DFT results

tetragonal FeIn3 (P42/mnm, no. 136) | mBEEF (remark: doubtful: it includes the strain energy of another functional's geometry) | E_form: 0.1 eV per atom
tetragonal RbIr2As2 (I4/mmm, no. 139) | r²SCAN | E_form: -0.5 eV per atom
monoclinic Rb2NaRhI2Br4 (C2/m, no. 12) | LDA | E_form: -1.4 eV per atom
InAl3P3As (P3m1) | GGA-PBEsol | E_form: -0.4 eV per atom
cubic CoNi3Al8 (Pm-3m, no. 221) | r²SCAN | E_form: -0.4 eV per atom
rhombohedral GdGaO3 (gadolinium orthogallate) (R-3c, no. 167) | MACE-MPA-0 (machine-learned potential) | E_form: -2.8 eV per atom
tetragonal AgGaSn2 (P4/mmm, no. 123) | WC | E_form: 0.0 eV per atom
orthorhombic ordered In0.25Ga0.75As0.5Sb0.5 (Amm2, no. 38) | LDA | E_form: -0.2 eV per atom